Computed values

compound & space group & theory & E_f [eV per atom] \\
\hline
SmMn2O5 & Pbam & r²SCAN+U & -2.7 \\
AgCu3Rh4(SO4)8 & C2/m & DFT-HSE06 & -1.1 \\
KLa5Se8 & I-4 & r²SCAN+rVV10 & -2.3 \\
Ba2CaAs2 & P21/c & r²SCAN+rVV10 & -1.4 \\
LaZrSbO6 & P312 & DFT-r2SCAN & -2.9 \\
Lu17MnAl6O36 & P1 & DFT-r2SCAN & -3.6 \\
Y3Au4Zn2 & Amm2 & DFT-r2SCAN & -0.8 \\
Cr4SiS8 & F-43m & DFT-r2SCAN & -0.9 \\